formula, symmetry, case, functional, remark, result, experiment
InGa₃Se₃S, -, "neutral selenium vacancy (VSe) (next to 1 Ga and 2 In) in a sheet, 32-atom cell", r2SCAN, -, calculated widest gap near the Fermi level 1.484 eV; calculated gap between filled and empty levels 1.484 eV, -
monoclinic ordered Na₀.₂₅Li₀.₇₅O, Cm, -, r2SCAN, doubtful: the cell and its end members may not have kept one structure, energy of mixing from LiO and NaO in the C2/m structure 62.87 meV/atom, -
hexagonal CaAg₃Ga₂, P6/mmm, "substitutional silicon impurity at the gallium site (SiGa), 1 in 12", HSE06, -, substitution energy 0.67 eV, -
trigonal Ca₂PbI₆, P3̄1m, "2D form, 3 layers", rVV10, -, hole mass (harmonic mean over directions) 8.907 m_e, -
tetragonal ordered Sr₀.₅Ca₁.₅Zn, P4mm, "neutral strontium vacancy (VSr), 24-atom cell", SG4, -, density of states within about 0.4 eV of the Fermi level 0.888 states/eV per atom, -
(101) tetragonal RbSrCl₂Br surface, P4/mbm, 4.7 Å film, HSE06, -, surface energy 0.24 J/m2, -
rhombohedral Pt₂CuZn, R3̄m, -, MACE-MPA-0 (machine-learned potential), -, elastic constant C44 54.70 GPa; Poisson's ratio (Hill average) 0.356; longitudinal speed of sound in a polycrystal 4.168 km/s; transverse speed of sound in a polycrystal 1.973 km/s; elastic Debye temperature 271.4 K, -
rhombohedral ordered InP₀.₈As₀.₂, R3̄m, -, PET-MAD-S 1.6 (machine-learned potential), -, bulk modulus 74 GPa, -
monoclinic Sn₂Cr₃Se₈, C2/m, -, MS0, -, density of states within about 0.4 eV of the Fermi level 0.235 states/eV per atom; spin polarisation near the Fermi level 7.77 %; largest spin moment on one atom 3.109 μB, -
(001) cubic HfS₂ surface, Fd3̄m, 7.7 Å film, LDA, -, calculated band gap 0.66 eV, HfS2 (P-3m1): band gap = 1.96 eV (n-type)
Zr2N2Se, P63/mmc, "Ge substituting for N, 1 in 16", LDA, doubtful: it includes the strain energy of another functional's geometry, substitution energy 6.70 eV, -
Ruddlesden-Popper Sr₃Mn₂O₇, -, "neutral strontium vacancy (VSr) (12-fold site), 48-atom cell", PBEsol, not the ground state, density of states within about 0.4 eV of the Fermi level 0.479 states/eV per atom; spin polarisation near the Fermi level 83.53 %; net spin moment of the cell 22 μB; largest spin moment on one atom 2.256 μB, -